First-principles data

L1₂-ordered Pt3Ag; WC; density of states within about 0.4 eV of the Fermi level: 0.899 states/eV per atom
Co2ZrSi2 (I4/mmm), tungsten at the zirconium position, on 1 of 5 sublattice sites; rev-vdW-DF2; density of states within about 0.4 eV of the Fermi level: 0.578 states/eV per atom
(110) YbPb surface (P4/mmm), 7.5 Å thick film; HSE06; work function: 3.60 eV
Sr5Au4Ge (P4/mmm); MACE-MPA-0 (machine-learned potential); shear modulus (Hill average): 16.95 GPa; Young's modulus (Hill average): 43.55 GPa; elastic constant C11: 54.65 GPa; elastic constant C12: 23.27 GPa; elastic constant C13: 22.09 GPa; elastic constant C33: 58.66 GPa
(0001) tysonite-type bismuth trifluoride surface, 3.6 Å thick film; r2SCAN; electron affinity: 4.40 eV
MgZr3 (Pmmn); EAM (force field); volume: 22.5 Å³/atom
Pb4O2SBr2 (C2/m), atomically thin sheet, thickness 1 layer; rVV10; electron effective mass: 0.34 m_e
NbW4Mo (Cmm2); EV93; density of states within about 0.2 eV of the Fermi level: 0.429 states/eV per atom
Ba2Pd3In (R-3m), neutral N interstitial, 24-atom cell, from the pure elements; r2SCAN+SOC (remark: doubtful: it includes the strain energy of another functional's geometry); formation energy: 0.42 eV
HfTi2O, (100)-cut slab, with a thickness of about 9 Å, orientation given in the ordered crystal's own axes; HSEsol+SOC; computed band gap: 0.00 eV
TiMnO4 (I-4m2), (100) surface, 7.4 Å film; r2SCAN; ionization potential: 6.87 eV
Sc2PBi (P63/mmc), (11-20) surface, 5.7 Å film; HSE06 (remark: doubtful: it includes the strain energy of another functional's geometry); surface energy: 1.19 J/m2
Zr4TiZn (Cmmm), neutral Zr vacancy (site 1 of 2), 36-atom cell, from the pure elements; SevenNet-l3i5 (machine-learned potential); formation energy: 1.68 eV
Sc4AsTe3 (I4/mmm), (100) surface, 5.7 Å film; r2SCAN; surface energy: 0.36 J/m2
Y6BiSe5 (C2/m), neutral boron in an interstitial position, 36-site supercell, all Δμ = 0 relative to the elemental phases; LDA (remark: doubtful: it includes the strain energy of another functional's geometry); formation energy: 2.58 eV
(11-20) BaCu2Si surface (P63/mmc), 10.3 Å thick film; r2SCAN; work function: 2.81 eV
Cd6SSe2Te3 (Cm), magnesium at the cadmium position (site 5 of 6), on 1 of 18 sublattice sites; PBEsol; substitution energy: -1.34 eV
(11-20) Hf6ZrTi2 surface (P6/mmm), 9.7 Å thick film; HSE06; computed band gap: 0.00 eV
(010) PtNi2 surface (C2/m), 7.3 Å thick film; EV93; magnetic moment: 0.64 μB/atom
MgLa2HfO6, (11-20) film, about 11 Å thick; PBEsol; electron affinity: 2.04 eV
cobalt phosphoselenide (CoPSe) (P213); PBEsol; computed smallest direct gap: 1.163 eV
silver thioarsenate (Ag3AsS4) (Pmn21); HISS (remark: doubtful); computed widest gap near the Fermi level: 2.309 eV
Li2MgZnN2 (R3m); r2SCAN+D4; volume: 9.8 Å³/atom
(101) K2MnCl4Br2 surface (I4/mmm), 5.7 Å thick film; HSE06; magnetic moment: 0.33 μB/atom